Simulation summary

CHCCH adsorbed on Al-terminated RuAl(100) / optB88-vdW//rev-vdW-DF2 (remark: the same calculation in rev-vdW-DF2 missed its lab check) / formation energy relative to CH4(g) and H2(g) 4.09 eV
wurtzite AlN co-doped with Li (4.17% of cation sites) and P (4.17% of cation sites), stress-free, one quasi-random Al44Li2P2N48 cell / r²SCAN+rVV10 / average Bader charge per Al atom 2.50 e / average Bader charge per Li atom 0.87 e / average Bader charge per P atom 3.48 e / average Bader charge per N atom -2.47 e
h-Al2Ti, (101) top surface, current in that plane and perpendicular to [10-1], single crystal with fully diffuse surfaces, with the a axis shorter than b / r²SCAN + a Boltzmann size-effect model (remark: not checked against measurements; its bulk resistivity comes from a calculation that missed its lab check) / electrical resistivity as a 5 nm thin film at 295 K 42.2 μΩ-cm / electrical resistivity as a 10 nm thin film at 295 K 29.6 μΩ-cm / electrical resistivity as a 20 nm thin film at 295 K 22.9 μΩ-cm
unpassivated clean AlN(11-20) surface, reaction In (adatom) + Al (top layer) → In (top layer) + Al (adatom) (an adatom's exchange into the top layer), 1.07 nm² cell / rev-vdW-DF2//r²SCAN+rVV10 (remark: not checked against measurements) / activation energy from an intermediate 3.20 eV / activation energy of the reverse reaction starting from an intermediate 0.31 eV
intermediate of the gas-phase reaction HN(CH3)2 + Si(OH)3(Si(OH)3) → SiH(OH)3 + Si(OH)3(N(CH3)2), singlet, whose only reacting bonds are the old H-N and the new Si-N; second reactant: a molecular model of an oxygen vacancy, which is an Si-Si bond; surface modeled: silica / r²SCAN-D4//ωB97X-D3(BJ) (remark: not checked against measurements) / relative enthalpy at 298 K (vs. separated reactants) 19.8 kJ mol⁻¹
4H-SiC, Pt at the Si position (Pt_{Si}), on the 2b site with 4 C neighbours at a mean 1.89 Å / r²SCAN with HSE06 band edges (remark: spin-orbit coupling matters here, and is left out; less sure for a partly filled d or f shell; the host's gap may be too narrow) / transition level ε(-/2-) measured from the VBM 2.83 eV / transition level ε(-/2-) measured down from the CBM 0.31 eV
one Ta atom on free-standing monolayer 1H-MoS2 with two neighbouring S vacancies in the upper face, where it lands from below / r²SCAN+rVV10 (remark: this method missed its lab check) / h above the central plane of the sheet -2.20 Å
gas-phase reaction Sb(OtBu)3 → Sb(OH)(OtBu)2 + Me2C=CH2 / transition-state theory on r²SCAN-D4//PBE0-D3(BJ) (remark: not checked against measurements) / base-10 logarithm of the high-pressure limiting rate constant (in s⁻¹) at 200 °C -8.5 / base-10 logarithm of the high-pressure limiting rate constant (in s⁻¹) at 300 °C -4.5 / base-10 logarithm of the high-pressure limiting rate constant (in s⁻¹) at 400 °C -1.7
a free-standing (11-20) film of 6 cation layers cut from α (corundum, R-3c) Al2O3, indexed on a 4.8 × 4.8 × 13.0 Å cell, with 2 NH3 taken up on each face per 36 Å² cell / r²SCAN+rVV10 (remark: not checked against measurements; sensitive to the arrangement of H; the k-mesh can miss a band edge) / IP (average of both sides) 4.95 eV
dissociative electron capture by Ge(CF3) to form Ge + CF3⁻ in the gas phase / B2GP-PLYP-D3(BJ)//ωB97X-D3(BJ) (remark: not checked against measurements; an atom's spin-orbit lowering may be too small) / 0 K thermochemical threshold energy 0.88 eV
fluorinated m-HfO2(-111) with 18.3 F/nm², ligand transfer F* + Hacac → acac* + HF, which hands acac to a top Hf atom (originally bonded to 5 F and 3 O), 1.31 nm² cell / r²SCAN+rVV10 (remark: not checked against measurements; the starting site has a lower form; the surface is metastable, as it has a lower form) / adsorption energy of the reactant in the initial state, negative when bound -1.44 eV / E_rxn, isolated reactants to isolated products -0.54 eV
the gas-phase reaction Mo(acac)3 → Mo(acac)2 + acac, acac: acetylacetonato / PBE0-D3(BJ) (remark: not checked against measurements) / BDE at 298 K 383.9 kJ mol⁻¹ / entropy of reaction, ΔS_rxn (T = 298 K, P = 1 bar) 223 J/(mol K)
free-standing Hf0.5Zr0.5O2 slab (parent phase: polar orthorhombic Pca21, orientation: (101), cation layers: 6), polar axis c, Hf and Zr in alternate planes, with 1 × (F⁻ added on the positive face and O replaced by F on the negative face) per 37 Å² cell / one-shot HSE06 on r²SCAN+rVV10 orbitals and geometries (remark: not checked against measurements; the k-mesh can miss a band edge) / ionization energy at the positive polar face 7.88 eV / ionisation energy I of the surface with negative bound charge 8.20 eV / EA of the positively polarized surface 2.57 eV / electron affinity of the negative polar surface 2.90 eV / computed band gap (counting any surface states) 5.30 eV
clean Cu2O(111) surface, ordered monolayer of the phosphonic acid C2H7O3P (R-PO(OH)2 → RPO3H* + H*, R = ethyl, H* on a surface anion) / BEEF-vdW on rev-vdW-DF2 geometries (remark: this kind of calculation missed its lab check; a non-stoichiometric surface may be more stable; at one density or more, not every molecule is bonded to the surface; at one density or more, protons moved, so the layer isn't quite the equation's product; at one density or more, includes a rearrangement of the surface) / packing density with the lower energy per molecule (3.23 vs. 4.84) 3.23 molecules/nm²
palladium cluster containing 4 atoms, supported on ruthenium(0001), unreacted with the surface / RPBE (remark: the same calculation in r2SCAN+rVV10 missed its lab check; a larger cell may hold a lower, longer shape) / energy of the heaped or upright form less the flat-lying form 1.31 eV
initially clean wurtzite ZnO(10-10) surface after adsorption of 0.7 HF molecules per nm², 1.34 nm² cell / r²SCAN+rVV10 / number of back bonds broken in the simulation cell 0.0
gas-phase electron–BHBr collision process yielding the BH⁺ fragment ion, a neutral Br atom and 2 free electrons / PBE0-D3(BJ)//ωB97X-D3(BJ) (remark: not checked against measurements) / 0 K thermochemical threshold energy 13.53 eV
dissociation of adsorbed SiH2OC(CH3)(CHC(CH3)(O)) into adsorbed SiHOC(CH3)(CHC(CH3)(O)) and an adsorbed H atom on the (111) surface of Mo / optB88-vdW//rev-vdW-DF2 (remark: not checked against measurements) / reaction energy with each species adsorbed separately -0.22 eV
bare (010) surface of β-Ga2O3, ligand transfer O* + NbF5 → O-NbF4* + F*, which hands F to a top Ga atom (originally bonded to 3 O), 1.37 nm² cell / r²SCAN+rVV10 (remark: the saddle may be that of another motion; the surface is metastable, as it has a lower form) / ZPE correction to ETS (referenced to separated reactants) 0.05 eV
methylated amorphous SiO2 as a model for SiOCH, with 2.8 Si–CH3 nm⁻² and 1.4 OH nm⁻², reaction O-[C3H9Si]* + RuCp2 → O-Ru(C5H5)* + [C3H9Si]C5H5 (RuCp2 = bis(cyclopentadienyl)ruthenium) at a full inhibitor layer of (dimethylamino)trimethylsilane (bound by SiMe3(NMe2) + H* → SiC3H9* + C2H7N; 0.7 per nm²), 1.45 nm² cell / HSE06-D3(BJ)//r²SCAN+rVV10 (remark: not checked against measurements; a higher saddle may lie on the way; from a constrained structure, not a true saddle; one patch of a glass that a learned potential made; the slab may have a lower form) / ETS relative to the separated reactants 3.16 eV / activation energy from the adsorbed state 3.87 eV
the aqueous cleavage of the Si-Si bond of Si(SiH3)2(OH)-SiH3 (a cluster model of silicon) by HF with HCl, 3 further explicit waters, etchant at 1 mol/L, its parts already together, associative path / ωB97M-V/SMD//B3LYP-D4 (remark: this method missed its lab check) / ΔE_elec of the reactant complex vs. separated reactants -47.5 kJ mol⁻¹ / Eel(TS1) − Eel(separated reactants) for Si–F bond formation with 2 H transfers 12.8 kJ mol⁻¹ / Eel(adduct intermediate) − Eel(separated reactants) 8.9 kJ mol⁻¹ / electronic energy of the second transition state relative to the separated reactants (Si-Si breaks and 2 H transfers) 54.1 kJ/mol / E_elec(PC) rel. to isolated reactants -147.8 kJ mol⁻¹
NH(ads) on CoAl(110) with Al/Co termination / rev-vdW-DF2 / net charge of the adsorbed species by Bader analysis -1.06 e / Δφ on adsorption at 0.91 nm² per adsorbate -0.25 eV / ω_max of the adsorbate (harmonic) 3418 cm^-1
Ni2Si (Pnma), Pt on Ni's site, the 4c Ni site whose nearest neighbor is Si at 2.32 Å / r²SCAN + defect scattering theory (remark: not checked against measurements) / orientationally averaged specific residual resistivity (dilute limit) 4.51 μΩ cm per at.% / a-axis residual resistivity per atomic percent in the dilute limit 4.07 μΩ cm per at.% / Δρ0,b/c in the dilute limit 3.85 μΩ cm per at.% / Δρ0,c per at.% in the dilute limit 5.60 μΩ cm per at.%
amorphous oxide with a metal composition of In:Ga:Zn = 2:2:1, defect-free, quenched sample 8 / r²SCAN ΔSCF (remark: such values missed their lab check; a learned potential made the glass) / shift in the average binding-energy separation (O 1s minus In 3d) with respect to crystalline In2O3 0.13 eV / Δ(ΔBE) vs. crystalline β-Ga2O3 (mean O 1s BE minus mean Ga 2p BE) -0.31 eV / shift in the average binding-energy separation (O 1s minus Zn 2p) with respect to crystalline ZnO -0.22 eV
gaseous IrH(PF3)2, name: hydridobis(trifluorophosphine)iridium / ωB97M-V//ωB97X-D3(BJ) / cation energy change on optimisation from the neutral molecule's geometry -1.16 eV / negative-ion energy change on relaxing from the neutral's geometry -0.65 eV
reaction TiCpCl2* → TiCpCl* + Cl* on Si-terminated C54-TiSi2(111) / RPBE//rev-vdW-DF2 (remark: this method puts whole depositions too far uphill) / reaction energy with each species adsorbed separately 0.01 eV
clean NiAl(110), surface Ni atom (bonded to 6 Al and 4 Ni, and to C of the adsorbate; 0.1 Å below the adsorbate-free surface's top heavy atom; one of 2 alike) beside reacted hexafluorobutadiene (split into 2 × F (on Al) and C4F4 (on Al and Ni)), coverage 1.08 per nm² / PBEsol ΔSCF on r²SCAN+rVV10 geometries (remark: its lab check passed, but had no case like this; other products may be lower) / Ni 2p3/2 binding energy (referenced to the Fermi level, calibrated to one measured line) 852.79 eV / XPS chemical shift of Ni 2p3/2 from the substrate component -0.08 eV
amorphous TiO2 network, reaction Ti-O + H2O → Ti-OH + H-O of one molecule with one Ti-O bond, at one 2.02 Å bond picked as typical, with the attacked Ti bonded to 6 O, and the leaving O to 3 Ti at angles of 101° and 138° to the bond / transition-state theory on r²SCAN+rVV10 (remark: not checked against measurements; a learned potential made the glass; other bonds change too; may be several orders of magnitude too high; the search is unsure in glasses with a metal; rough, as the saddle's unstable mode wasn't resolved; the attacked bond doesn't fully break; a higher saddle may lie on the way; no tunnelling or back reaction) / log10 of the rate in s⁻¹, normalized per bond, at the equilibrium gas loading for 1 bar and 25 °C -20.0
the gas-phase dissociation Ir(EtCp)(CO) → Ir(EtCp) + CO / r²SCAN-D4//ωB97X-D3(BJ) (remark: not checked against measurements; a ground state's spin is unsure) / bond cleavage energy at 0 K 3.31 eV
TiN/o-Hf0.5Zr0.5O2/TiN stack in short circuit ((001)-oriented Pca2_1 film, Ti-terminated (111) electrodes), 8 cation planes thick, ordered alloy, rock-salt TiN strained to fit the film, abrupt single-domain model, polarization counted from cubic fluorite, with 1/2 O removed for each outermost cation at its top interface, polarized away from the top interface / r²SCAN+rVV10 (remark: not checked against measurements; the film became distorted at an interface) / out-of-plane polarization Pz of the film's central structure, evaluated at zero field with cubic fluorite as the reference 47.4 μC/cm² / D-field in the middle of the film 46.0 μC/cm² / through-thickness strain in the middle of the film relative to bulk strained to the same in-plane lattice 0.3 % / mean bulk cation–anion polar displacement along the out-of-plane direction 0.29 Å
Si dangling bond (three C back-bonds) near the nitrided SiO2/4H-SiC(0001) and (000-1) interfaces, 0.7 Å into the 4H-SiC from interface 1, the Si face, (0001), of 4H-SiC against nitrided SiO2, total charge 0, reaction: Si-H → bare Si + H on a nearby anion / HSE06 + transition-state theory with a kT/h prefactor (remark: one path at one site in one model; this method missed its lab check) / log10(k_forward [s⁻¹]), ZPE included, at 125 °C -34.4 / log10(k_forward [s⁻¹]), ZPE included, at 400 °C -14.9 / log10 of the reverse-reaction rate per second with zero-point vibrational energy correction, 125 °C 10.5 / log10 of the reverse-reaction rate per second with zero-point vibrational energy correction, 400 °C 11.7
amorphous oxide with a metal composition of In:Ga:Zn = 1:1:2, O atom (bonded to 3 Ga; 2.56 Å from the defect) at an O vacancy (charge 0; the missing O was bonded to 1 In and 2 Ga; nearest metals Ga at 1.5 Å, Ga at 1.6 Å, In at 2.3 Å, Zn at 3.1 Å and Ga at 3.4 Å) / r²SCAN (remark: not checked against measurements; a learned potential made the glass; with the core hole its sign may differ) / initial-state O 1s core-level binding energy shift relative to the O average in the defect-free film 0.55 eV / ΔEB(O 1s, initial state) with respect to the same site in the defect-free cell -0.05 eV